DFT results

PBE0-D3(BJ)//ωB97X-D3(BJ) predicts that gas-phase negative ion formation via e⁻ + BClI → BCl⁻ + I (remark: not checked against measurements) has a thermodynamic energy threshold E_thr at 0 K of 2.11 eV. ωB97M-V//ωB97X-D3(BJ) gives gas-phase negative ion formation via e⁻ + SnF₂ → SnF⁻ + F (remark: not checked against measurements) a thermodynamic energy threshold E_thr at 0 K of 4.16 eV. r2SCAN-D4//ωB97X-D3(BJ) gives the gas-phase dissociative electron attachment e⁻ + SiH(NEt2)2 → SiH(NEt2)⁻ + NEt2 (remark: not checked against measurements) a thermodynamic energy threshold E_thr at 0 K of 1.91 eV. r2SCAN-D4//ωB97X-D3(BJ) gives dissociative ionization of gaseous Sn(GeH₃)Cl₃ into Sn(GeH₃)Cl₂ + Cl⁺ + 2 e⁻ by electron impact (remark: not checked against measurements) a thermodynamic energy threshold E_thr at 0 K of 16.64 eV. ωB97M-V//ωB97X-D3(BJ) predicts that the gas-phase dissociative electron attachment e⁻ + CdS → Cd + S⁻ (remark: not checked against measurements) has a thermodynamic energy threshold E_thr at 0 K of -1.08 eV. B2GP-PLYP-D3(BJ)//ωB97X-D3(BJ) predicts that the gas-phase dissociative electron attachment e⁻ + HfCl3(SMe) → HfCl3 + SMe⁻ (remark: not checked against measurements) has a thermodynamic energy threshold E_thr at 0 K of 2.23 eV. CCSD(T)//ωB97X-D3(BJ) gives gas-phase negative ion formation via e⁻ + GeFBr₃ → GeBr₃⁻ + F (remark: not checked against measurements) a thermodynamic energy threshold E_thr at 0 K of 1.19 eV. r2SCAN-D4//ωB97X-D3(BJ) predicts that the H⁻ + CO⁺ ion-pair channel of gas-phase HCO under electron impact (remark: not checked against measurements) has a thermodynamic energy threshold E_thr at 0 K of 14.10 eV. ωB97M-V//ωB97X-D3(BJ) gives the Mo(C₆H₆)⁺ + CO + 2e⁻ channel in electron ionization of gas-phase Mo(C₆H₆)(CO) (remark: not checked against measurements; far from the other functionals) a thermodynamic energy threshold E_thr at 0 K of 7.69 eV. CCSD(T)//ωB97X-D3(BJ) gives the gas-phase dissociative electron attachment e⁻ + SiHMe → SiMe + H⁻ (remark: not checked against measurements) a thermodynamic energy threshold E_thr at 0 K of 2.50 eV. ωB97M-V//ωB97X-D3(BJ) predicts that the gas-phase dissociative ionization e⁻ + HfEtCl2 → HfCl2 + C2H5⁺ + 2 e⁻ (remark: not checked against measurements) has a thermodynamic energy threshold E_thr at 0 K of 10.78 eV. ωB97M-V//ωB97X-D3(BJ) predicts that the process e⁻ + SiF(OH) → SiF⁻ + OH (DEA, gas phase) (remark: not checked against measurements) has a thermodynamic energy threshold E_thr at 0 K of 4.82 eV. ωB97M-V//ωB97X-D3(BJ) predicts that the gas-phase dissociative electron attachment e⁻ + SnMe(OMe)2 → Sn(OMe)2 + CH3⁻ (remark: not checked against measurements) has a thermodynamic energy threshold E_thr at 0 K of 0.73 eV. ωB97M-V//ωB97X-D3(BJ) predicts that the gas-phase reaction e + Co(SiH₃)(CO)₂ → SiH₃⁺ + Co(CO)₂ + 2e (remark: not checked against measurements; the double hybrid and the other functionals disagree; a ground state's spin is unsure) has a thermodynamic energy threshold E_thr at 0 K of 9.96 eV. PBE0-D3(BJ)//ωB97X-D3(BJ) gives the gas-phase ion-pair formation e⁻ + CoCl(tmeda) → CoCl⁻ + tmeda⁺ + e⁻ (tmeda: tetramethylethylenediamine) (remark: not checked against measurements) a thermodynamic energy threshold E_thr at 0 K of 7.47 eV. CCSD(T)//ωB97X-D3(BJ) predicts that the gas-phase ion-pair formation e⁻ + Ga(GeH3)Cl2 → Ga(GeH3)Cl⁺ (rearranged) + Cl⁻ + e⁻ (remark: not checked against measurements) has a thermodynamic energy threshold E_thr at 0 K of 7.06 eV.